With HSE, we obtain for ordered KI₀.₅Br₁.₅ in C2/m (remark: doubtful: it includes the strain energy of another functional's geometry) a formation enthalpy of -1.34 eV per atom.

Calculations on the (10-10) surface of Hf2AlC MAX phase in P63/mmc (5.6 Å film) with GGA-PBEsol yield a density of states within about 0.2 eV of the Fermi energy of 0.794 states/eV per atom.

With HSE, we obtain for a neutral Cu interstitial in In3Ga5P2As6 in P1 (32-atom cell, from the pure elements) (remark: doubtful: it includes the strain energy of another functional's geometry) an E_f of 1.91 eV.

Calculations on La₂Sc₄Ge₃O₂ in I4/mmm with GGA-PBEsol (remark: without LO-TO splitting) yield a highest-frequency Γ mode without LO–TO splitting of 418 cm-1.

Calculations on Sc5CCl8 in C2/m with HSE yield a density of states within about 0.4 eV of the Fermi energy of 0.245 states/eV per atom.

With MEAM (force field), we obtain for intermetallic WNi₂ in P6/mmm a K0 of 320 GPa.

With optB88-vdW, we obtain for a (11-20)-oriented surface of CsMnInCl₆ (cesium manganese indium chloride) in P312 (6.5 Å thick film) (remark: doubtful: it includes the strain energy of another functional's geometry) a surface energy per unit area of 0.25 J/m².

Calculations on Ge substituting for Se in cinnabar-type HgSe in P3221 (1 in 12) with HSE06+D3(BJ) yield a computed max. energy gap near EF of 0.652 eV and a computed HOMO-LUMO energy gap ΔEHL of 0.652 eV. Experiment gives undoped HgSe (F-43m) a band gap of 0.0 eV (zero-gap material).

Calculations on Ba5Bi2O2 in P4/mmm with r2SCAN+D3(BJ) yield a computed max. energy gap near EF of 0.525 eV and a computed HOMO-LUMO energy gap ΔEHL of 0.525 eV.

Calculations on a (1 1 0)-oriented surface of intermetallic PdNi₃ in P4/mmm (7.3 Å thick film) with GGA-PBEsol yield a WF of 5.04 eV.

With DSH, we obtain for Ce substituting for La in LaIrH6 in R-3m (1 in 4) (remark: doubtful) a computed max. energy gap near EF of 3.590 eV, a cell spin magnetic moment of 1 μB and a highest spin magnetic moment among all atomic sites of 0.983 μB.

Calculations on a neutral vacant barium site (next to 4 H) in Ba₈Sb₄OH₂ in I4/mmm (30-atom cell, chemical potentials of the pure elements) with optB86b-vdW (remark: doubtful: it includes the strain energy of another functional's geometry) yield an E_f of 3.55 eV.

Calculations on elpasolite Cs₂NaErCl₆ with GGA-PBEsol yield a cell parameter a of 10.62 Å. In the lab, it shows a = 10.704 Å (elpasolite (cubic K2NaAlF6 type), powder X-ray diffraction).

With r2SCAN+D3(BJ), we obtain for a two-dimensional structure of ordered HfPtS₁.₅Se₂.₅ in Cm (N = 2 layers) (remark: doubtful) a conduction band minimum below the vacuum level of 5.01 eV.

Calculations on a neutral vacant platinum site (next to 1 As and 7 Pt) in Ba₂Pt₈As (barium platinum arsenide) in Cm (33-atom cell, chemical potentials of the pure elements) with r²SCAN yield an E_f of 1.73 eV.

With GGA-PBEsol, we obtain for MnFe₄Ge₃ (manganese iron germanide) in Im-3m a highest phonon frequency at q = 0 for the cell used in the calculation of 315.6 cm-1, a ν (Hill average) of 0.283, a longitudinal wave velocity of the polycrystalline aggregate of 6.529 km s⁻¹, a polycrystalline shear wave velocity of 3.591 km s⁻¹ and a θD^el of 531.9 K.

Calculations on a neutral Al vacancy (site 3 of 6) in Ru3CuAl6 in Amm2 (30-atom cell) with GGA-PBEsol yield a density of states within about 0.4 eV of the Fermi energy of 0.384 states/eV per atom.

Calculations on La2ZrTiSi2 in P-4m2 with GGA-PBEsol yield a density of states within about 0.4 eV of the Fermi energy of 1.185 states/eV per atom and a mixing enthalpy with respect to P4/nmm LaZrSi and P4/nmm LaTiSi of 6.186 meV per atom.

With HSE, we obtain for TiMo₂Se₂Te₄ in P3m1 a computed HOMO-LUMO energy gap ΔEHL of 0.038 eV.

Calculations on a neutral vacant zinc site (site 3 of 3) in Ca₂Zn₄Ga₃Si (calcium zinc gallium silicide) in P-4m2 (calculated in a cell of 30 atoms) with HSE yield a density of states within about 0.4 eV of the Fermi energy of 0.253 states/eV per atom.

Calculations on intermetallic NbCoPb in F-43m with HSE yield a longitudinal wave velocity of the polycrystalline aggregate of 4.832 km s⁻¹, a polycrystalline shear wave velocity of 2.531 km s⁻¹ and a θD^el of 322.7 K.

With HISS, we obtain for GeGa₄Se₇ in Pc a computed max. energy gap near EF of 2.848 eV and a computed HOMO-LUMO energy gap ΔEHL of 2.848 eV.

Calculations on intermetallic YNbSn in P4/nmm with MACE-MPA-0 (machine-learned potential) yield an average volume per atom of 24.5 Å3/atom.

Calculations on nitrogen on the oxygen site (site 2 of 2) in a sheet of ScOI (1 out of 8) with r²SCAN yield a cell parameter a of 3.814 Å, a b-axis lattice constant of 7.311 Å, a height difference Δz between the highest and lowest atoms of 6.593 Å, an average distance from the dopant site to its 4 nearest neighbors of 2.053 Å and an areal strain based on area per atom of -0.227 %.

With PET-OMat-S (machine-learned potential), we obtain for Ga₂Al₅P₅As₂ in Cm a K0 of 76 GPa.

Calculations on a (0 0 1)-oriented surface of inverse perovskite Ba₃GeO in Pnma (7.4 Å thick film) with r2SCAN+D3(BJ) yield a surface energy per unit area of 0.51 J/m².

With rMS-RPBEl, we obtain for a (10-10)-oriented surface of intermetallic Zr₃RuRh₂ in P-3m1 (4.0 Å thick film) a WF of 3.31 eV.

Calculations on a neutral silver-on-gold antisite (site 1 of 2) in intermetallic Ba₈Au₅Ag in I-4 (calculated in a cell of 28 atoms) with OFR2 yield a density of states within about 0.4 eV of the Fermi energy of 0.821 states/eV per atom.

With HSE, we obtain for the (110) surface of MgAu2Sn in Fm-3m (4.8 Å film) a WF of 4.11 eV.

Calculations on a (1 1 0)-oriented surface of intermetallic SrCaAg in C2/m (16.1 Å thick film) with HISS yield a density of states within about 0.2 eV of the Fermi energy of 0.587 states/eV per atom.

Calculations on a (1 0 1)-oriented surface of Nb₅Te₄ (niobium telluride) in I4/m (13.7 Å thick film) with r2SCAN+SOC yield a density of states within about 0.2 eV of the Fermi energy of 0.542 states/eV per atom.

With DFT-LDA, we obtain for TiNbSb in I4mm a density of states within about 0.2 eV of the Fermi energy of 0.646 states/eV per atom and a ⟨vF⟩ of 3.542 10⁵ m/s.